First-principles data

| compound | case | functional | remark | result |
|---|---|---|---|---|
| bare TiN(100) | reaction C2H5O* → C2H5* + O* at a full inhibitor layer of ethanol (bound by EtOH → C2H5O* + ½ H2; 6.7 per nm²), 1.78 nm² cell | RPBE//r²SCAN+rVV10 | r2SCAN+rVV10 missed its lab check on layers' densities and losses; the products may lie far above their lowest places | ΔE_rxn (adsorbed products) 1.29 eV |
| bare tungsten(110) | reaction [C6H5N]H* + Hf(OiPr)4 → [C6H5N]Hf(OiPr)3* + iPrOH (Hf(OiPr)4 = tetraisopropoxohafnium) at a full inhibitor layer of aniline (bound by aniline → C6H6N* + ½ H2; 2.7 per nm²), surface cell area 1.48 nm² | r²SCAN+rVV10 | an unconfirmed saddle | Bader charge on the reacting N atom in the transition state -1.37 e; Bader charge on the reacting H atom in the transition state 0.55 e; Bader charge on the reacting Hf atom in the transition state 2.63 e; Bader charge on the reacting O atom in the transition state -1.23 e |
| wurtzite CoO(0001) with 5.7 bridging OH per nm² (a model of cobalt's native oxide) | reaction Mo(cht)(CO)3 → C10H7MoO3* + H* (by C-H scission, and then H2O leaves to the gas, taking the surface's OH with it; Mo(cht)(CO)3 = tricarbonyl(cycloheptatriene)molybdenum), 1.40 nm² cell, gas at 10 Pa | transition-state theory on r²SCAN+rVV10 | this method missed its lab check on sticking probabilities; a lower path may exist; includes a rearrangement of the surface; the adsorbed molecule has a nearly broken bond | Arrhenius activation energy referenced to the adsorbed state at 250 °C 1.43 eV; log10(A / s⁻¹) for the reaction from the adsorbed state at 250 °C 12.3; log10[k(250 °C)/s⁻¹] for the adsorbed precursor state reacting -1.5 |
| a-HfO2 with a surface OH coverage of 6.7 per nm² | reaction O-[C6H12BO2]* + HfCl4 → O-HfCl3* + [C6H12BO2]Cl at a full inhibitor layer of pinacolborane (bound by HBpin + H* → BC6H12O2* + H2; 3.3 per nm²), surface cell area 1.19 nm² | r²SCAN+rVV10 | not checked against measurements; a surface atom is drawn up, over an unknown barrier; an unconfirmed saddle; includes a rearrangement of the surface; one patch of a glass that a learned potential made; other bonds change too; the top may be a constrained point on the way into the layer | saddle-point energy relative to the isolated reactants 1.06 eV; ΔE‡ (from the adsorbed state) 1.50 eV |
| Cl/Si(100)-(2×1) at one Cl per dimer atom | reaction Cl* + Si3H8 → H* + SiH(SiH3)2Cl, surface cell area 1.18 nm² | optB88-vdW//r²SCAN+rVV10 | not checked against measurements | ΔE, separated reactants → adsorbed products -0.52 eV; reaction energy between isolated reactants and isolated products 0.05 eV; reaction energy for desorption of the gaseous product 0.56 eV |
| bare TaN(100), cubic phase, distorted | reaction C4H10O3P* + H2O → BuPO3H2 + OH* at a full inhibitor layer of butylphosphonic acid (bound by BuPO3H2 → PC4H10O3* + ½ H2; 5.2 per nm²), surface cell area 1.54 nm², p = 10 Pa | transition-state theory on r²SCAN+rVV10 | this method missed its lab check on layers' densities and losses; the ideal slab's distortion is peculiar to this cell; the reference surface relaxed to a lower form | Arrhenius activation energy referenced to the adsorbed state at 250 °C 0.25 eV; log10(A / s⁻¹) for the reaction from the adsorbed state at 250 °C 8.9; log10[k(250 °C)/s⁻¹] for the adsorbed precursor state reacting 6.5; decadic logarithm of the reaction probability per incident molecule at 250 °C -19.8 |
| a-SiO2 with a surface OH coverage of 4.1 per nm² | tetrakis(dimethylamido)hafnium adsorbed on a full inhibitor layer of octylphosphonic acid (bound by OctPO3H2 + OH* → PC8H18O3* + H2O; 4.1 per nm²), surface cell area 1.45 nm² | r²SCAN+rVV10 | one patch of a glass that a learned potential made; the slab has a lower form | shortest distance from the molecule's Hf to an inhibitor's H 3.14 Å; z-position of the precursor Hf relative to the top heavy atom of the undisturbed layer 0.6 Å; Bader net charge of the adsorbate 0.02 e |
| bare copper(111) | reaction Ru(EtCp)(dmpd) → Ru(dmpd)* + EtCp* (Ru(EtCp)(dmpd) = (2,4-dimethylpentadienyl)(ethylcyclopentadienyl)ruthenium) at a full inhibitor layer of 3-hexyne (bound by hexyne → C6H9* + ½ H2; 2.7 per nm²), surface cell area 1.48 nm² | r²SCAN+rVV10 | not checked against measurements; a surface atom is drawn up, over an unknown barrier; from a constrained structure, not a true saddle | saddle-point energy relative to the isolated reactants 3.00 eV; ΔE‡ (from the adsorbed state) 3.65 eV; TS energy on the inhibited surface relative to that on the uninhibited surface, each at its best site 2.97 eV |
| bare ruthenium(0001) | reaction [C4H9Si]H* + Ru(EtCp)2 → [C4H9Si]Ru(EtCp)* + EtCpH (Ru(EtCp)2 = bis(ethylcyclopentadienyl)ruthenium) at a full inhibitor layer of butylsilane (bound by SiH3(nBu) → SiC4H10* + H2; 6.3 per nm²), less one molecule per cell,, surface cell area 1.57 nm², p = 10 Pa | transition-state theory on rev-vdW-DF2//r²SCAN+rVV10 | not checked against measurements; from a constrained structure, not a true saddle; the final products' energy is unknown; the reference layer relaxed to a lower form; with estimated vibrations | log10(net TOF / s⁻¹) at 150 °C, without competing reactions -98.0; log10(net TOF / s⁻¹) at 250 °C, without competing reactions -79.6; log10(net TOF / s⁻¹) at 350 °C, without competing reactions -67.0 |
| (2×1) oxygen-covered Mo(110) surface (½ ML in threefold sites) | MoO2Cl2 adsorbed, surface cell area 1.12 nm² | optB88-vdW//r²SCAN+rVV10 | not checked against measurements; a bond of the adsorbed molecule is much longer than in the gas | adsorption energy of the intact molecule, negative when bound -2.18 eV |
| amorphous Al2O3 with a surface F density of 7.2 nm⁻² | reaction HfCl4 → HfCl3* + Cl*, surface cell area 1.11 nm², p = 10 Pa | transition-state theory on rev-vdW-DF2//r²SCAN+rVV10 | this method missed its lab check on sticking probabilities; an unconfirmed saddle; includes a rearrangement of the surface; one patch of a glass that a learned potential made; the slab has a lower form; with estimated vibrations | Arrhenius activation energy referenced to the adsorbed state at 250 °C 0.19 eV; log10[k(250 °C)/s⁻¹] for the adsorbed precursor state reacting 11.6 |
| amorphous Si3N4 with surface densities of 4.3 NH2 and 4.3 NH per nm² | reaction [C7H5O2]* + Hf(NMe2)4 → NMe2* + [C7H5O2]Hf(NMe2)3 (Hf(NMe2)4 = tetrakis(dimethylamido)hafnium) at a full inhibitor layer of benzoic acid (bound by PhCOOH + NH2* → C7H5O2* + NH3; 4.3 per nm²), surface cell area 1.16 nm², p = 10 Pa | transition-state theory on rev-vdW-DF2//r²SCAN+rVV10 | not checked against measurements; from a constrained structure, not a true saddle; its edge-sharing tetrahedra may be unusually reactive; one patch of a glass that a learned potential made; the final products' energy is unknown; the slab has a lower form; with estimated vibrations | log10(net TOF / s⁻¹) at 150 °C, without competing reactions -118.4; log10(net TOF / s⁻¹) at 250 °C, without competing reactions -97.0; log10(net TOF / s⁻¹) at 350 °C, without competing reactions -82.5 |
| amorphous WO3 surface bearing 4.1 OH groups per square nanometer, a model of the native oxide on W metal | HfCl4 adsorbed on a full inhibitor layer of 3-hexyne (bound by hexyne + H* → C6H11*; 2.7 per nm²), less one molecule per cell,, surface cell area 1.46 nm² | transition-state theory on rev-vdW-DF2//r²SCAN+rVV10 | not checked against measurements; one patch of a glass that a learned potential made; the adsorbed precursor has a lower state, perhaps behind a barrier; with estimated vibrations | activation energy for molecular desorption from the Arrhenius equation at 250 °C 0.66 eV; base-10 logarithm of the rate constant for desorption of the intact molecule in s⁻¹ at 150 °C 8.8; base-10 logarithm of the rate constant for desorption of the intact molecule in s⁻¹ at 250 °C 10.3; base-10 logarithm of the rate constant for desorption of the intact molecule in s⁻¹ at 350 °C 11.3 |
| hydroxylated wurtzite ZnO(0001) (5.6 bridging OH/nm²) | MoOCl4 adsorbed, surface cell area 1.08 nm² | r²SCAN+rVV10 | a lower, reacted state exists; includes a rearrangement of the surface; the polar slab has an unscreened field | closest Mo···O contact, Mo of the molecule to O of the surface 1.76 Å; closest Cl···Zn contact, Cl of the molecule to Zn of the surface 2.28 Å; closest O···Zn contact, O of the molecule to Zn of the surface 2.06 Å; maximum adsorption-induced Mo–Cl bond stretching in the molecule 16 %; Bader net charge of the adsorbate -0.62 e |
| O-Ru(cymene)(chd·H)*-decorated amorphous Ta2O5 (4.7 OH per nm²), made by O-H* + Ru(cymene)(chd) → O-Ru(cymene)(chd·H)* | reaction Ru(cymene)(chd·H)* + H2 → RuH(cymene)* + chd·H2, surface cell area 1.27 nm² | ωB97M-V//r²SCAN+rVV10 | not checked against measurements; a higher saddle may lie on the way; a lower path may exist; one patch of a glass that a learned potential made; other bonds change too; the saddle may be that of another motion; the slab has a lower form | ΔE‡ (from the adsorbed state) 1.01 eV; saddle-point energy relative to the isolated reactants 0.85 eV; highest barrier measured from an on-path minimum 1.56 eV |